Within B3LYP-D4/C-PCM, the second transition state in the aqueous cleavage of the In-O bond of In(OH)2(H2O)-OSi(OH)3 (a cluster model of a silicate of In) by H2O2 (keeping its O-O bond) (3 further explicit waters, etchant at 1 mol/L, a path on which the metal first binds the new group; at this point: 2 H transfers) is found to have a length of the In–O bond to the leaving group of 2.140 Å and an imaginary frequency magnitude of 1204 cm⁻¹.
Within B3LYP-D4/C-PCM, the third saddle point along the reaction coordinate for In–O cleavage by HF2⁻ in water (In2O3 modeled as an InF2(H2O)-OIn(OH)2(H2O) cluster) (3 further explicit waters, etchant at 1 mol/L, a path on which the metal first binds the new group; at this point: 2 H transfers) is found to have a length of the In–O bond to the leaving group of 2.268 Å and an imaginary frequency magnitude of 904 cm⁻¹.